Calculated properties

Calculations on In4P3N (Cm) with r²SCAN+D4 yield a formation enthalpy of -0.19 eV per atom.
Calculations on TiTaMoAl (Pmmm, orthorhombic) with PET-MAD-S 1.6 (machine-learned potential) yield a formation enthalpy of -0.21 eV per atom.
With DFT (PBEsol), we obtain for CsK₂RbAu₂P₂ (Pm, monoclinic) a formation enthalpy of -0.45 eV per atom.
Calculations on CaZnGa₂Si (Imm2, orthorhombic) with mBEEF (remark: doubtful: it includes the strain energy of another functional's geometry) yield a formation enthalpy of -0.30 eV per atom.
With TM, we obtain for TiTaCu2 (P-6m2) (remark: doubtful: the cell isn't fully relaxed) a formation enthalpy of 0.24 eV per atom.
Calculations on NbVC (P4/nmm, tetragonal) with hybrid DFT (HSE06) (remark: doubtful: it includes the strain energy of another functional's geometry) yield a formation enthalpy of -0.62 eV per atom.
With vdW-DF3-opt1, we obtain for TaRu3 (P63/mmc) a formation enthalpy of -0.18 eV per atom.
With r²SCAN+D3(BJ)-ATM, we obtain for RuCu₃ (I4/mmm, tetragonal) a formation enthalpy of 0.31 eV per atom.
With DFT (r2SCAN), we obtain for AuAgCl₆ (R3̄, rhombohedral) a formation enthalpy of -0.34 eV per atom.
With SOGGA, we obtain for Pb₄SnTe₅ (R3̄m, rhombohedral) a formation enthalpy of -0.34 eV per atom.
Calculations on SrCuAsF (P4/nmm) with PBEsol+D3(BJ) (remark: doubtful: it includes the strain energy of another functional's geometry) yield a formation enthalpy of -1.78 eV per atom.
With DFT (r2SCAN), we obtain for TaRu5Si4 (P4/mmm) a formation enthalpy of -0.62 eV per atom.